Computed values

## amorphous Ga-Zn-O with Ga:Zn = 1:5, Zn atom (bonded to 4 O; 3.37 Å from the defect) at an O vacancy holding one H (charge -1; as H on metal; the missing O was bonded to 4 Zn; nearest metals Zn at 1.6 Å, Zn at 1.8 Å, Zn at 1.8 Å, Zn at 2.5 Å and Zn at 3.4 Å)
LAK on r2SCAN geometries results
remark: such values missed their lab check; a learned potential made the glass; metals trap two of the electrons, and in HSE06 such forms are almost never as stable as charge +1
nuclear quadrupole coupling constant C_Q of ⁶⁷Zn: 29.5 MHz